DFT results

2H-tungsten diselenide, Cl-for-Se substitution next to a Se vacancy (Cl_Se–V_Se), 2H polytype, at the measured lattice, charge +1, atom: Cl with 3 W at 2.43 Å, part of the defect | HSE06 ΔSCF on r2SCAN geometries (remark: such values missed their lab check, which had only other elements) | core-level Cl 2p binding-energy shift (relative to Cl on Se's site at charge +1) 0.01 eV
alpha-Al2O3 (R-3c), Cl on O's site next to interstitial O, charge +1, atom: Cl with 4 Al at 2.17 to 2.30 Å and 8 O at 2.65 to 2.80 Å, part of the defect | r2SCAN ΔSCF (remark: such values missed their lab check, which had only other elements) | core-level Cl 2p binding-energy shift (relative to Cl on O's site at charge +1) 0.02 eV | initial-state part of the Cl 2p shift (relative to Cl on O's site at charge +1) 0.06 eV | final-state (screening) part of the Cl 2p shift (relative to Cl on O's site at charge +1) -0.04 eV